Calculated properties

Formula  Space group  Theory  Calculated minimum vertical band gap [eV]
Ge7Si  P-43m  HSEsol  1.076